First-principles data

We ran r²SCAN on a neutral titanium-site vacancy (V_{Ti}) in B2 Ru5 Ti3 [P4/mbm] and found that its total magnetic moment difference (cell with one vacancy minus perfect cell) is 0.00 μ_B.